According to ωB97M-V without VV10//ωB97X-D3(BJ), gaseous ZnH(hmds) (name: (bis(trimethylsilyl)amido)hydridozinc) has a dipole moment of 0.05 D.
According to r2SCAN+rVV10 with HSE06 band edges, an Er(Ga) center in zinc-blende gallium(III) antimonide [F-43m] (chemical potentials referenced to the elemental phases) (remark: an unsure finite-size correction; the guest's 4f shell is frozen; not checked against measurements) has a formation energy with Fermi level in mid gap of -0.02 eV and a most stable charge with Fermi level in mid gap of 0.00 e.